DFT results

When In2WO7 in C2/c is calculated with r2SCAN+rVV10, the net moment is 0.00 μB/atom.
When Ca3RuO5 in P-1 is calculated with r2SCAN, the net moment is 0.00 μB/atom.
When Ba3Nb16O23 in Cmmm is calculated with r2SCAN, the net moment is 0.00 μB/atom.
We ran r2SCAN+rVV10 on AgInSn2SiN4 in P2_1/c and found that its net moment is 0.00 μB/atom.
When In3Ge3Te5 in P1 is calculated with r2SCAN+rVV10, the net moment is 0.00 μB/atom.
We ran r2SCAN on KCo2Te2 in Cmcm and found that its net moment is 0.00 μB/atom.
When Sr2TiSiO6 in C2 is calculated with r2SCAN, the net moment is 0.00 μB/atom.
When Pb9Ti5O28 in P-1 is calculated with r2SCAN+U+rVV10, the net moment is 0.00 μB/atom.
When Ti4CoNi in F-43m is calculated with r2SCAN (remark: the magnetic order is undecided), the net moment is 0.11 μB/atom.
When Re2Si in Cmcm is calculated with r2SCAN, the net moment is 0.00 μB/atom.
When SbSI in P3m1 is calculated with optB86b-vdW, the net moment is 0.00 μB/atom.
We ran HSE06 on RbNaCoMnSe3 in P212121 and found that its net moment is 0.00 μB/atom.
When W4CrFePtCu in P21/m is calculated with r2SCAN, the net moment is 0.25 μB/atom.
We ran r2SCAN+rVV10 on Na(H2S)(SeH) in C2/m and found that its net moment is 0.00 μB/atom.
We ran r2SCAN on Cu3SiO3 in Pmma and found that its net moment is 0.00 μB/atom.
When LaMnHfO5 in Pnma is calculated with r2SCAN+U, the net moment is 0.00 μB/atom.
We ran r2SCAN on antiperovskite Er3InC in Pm-3m (remark: 4f moments left out) and found that its net moment is 0.00 μB/atom.
When SrNiF6 in R-3 is calculated with r2SCAN, the net moment is 0.00 μB/atom.
When ZrNbFe4Sn2 in P4/mmm is calculated with rev-vdW-DF2, the net moment is 0.00 μB/atom.
When Pb3Ni3O11 in Pn-3 is calculated with r2SCAN, the net moment is 0.00 μB/atom.
We ran r2SCAN on Be13Si3B6C2 in I-43m and found that its net moment is 0.00 μB/atom.
We ran PBEsol on MnFeRu2 in Ama2 and found that its net moment is 0.01 μB/atom.
When Rb2NiAs2 in Cmcm is calculated with r2SCAN, the net moment is 0.00 μB/atom.
We ran HSE06 on Mg3Al3N5 in P1 and found that its net moment is 0.00 μB/atom.
We ran r2SCAN on BaAg3GaSe4 in C2/m and found that its net moment is 0.00 μB/atom.
When ZrNiCu2 in Pmc2_1 is calculated with r2SCAN, the net moment is 0.00 μB/atom.
When Er2LuC2 in P3m1 is calculated with r2SCAN (remark: 4f moments left out; the magnetic order is undecided), the net moment is 0.08 μB/atom.
When Ru7C in P63/mmc is calculated with r2SCAN, the net moment is 0.00 μB/atom.
We ran r2SCAN+rVV10 on Ca2SnS4 in Cm and found that its net moment is 0.00 μB/atom.
When CuCr5S8 in I-4m2 is calculated with r2SCAN, the net moment is 1.07 μB/atom.
We ran r2SCAN on Pd4In3Ge in Im-3m and found that its net moment is 0.00 μB/atom.
When AuSbF2 in I4/mcm is calculated with r2SCAN+rVV10, the net moment is 0.00 μB/atom.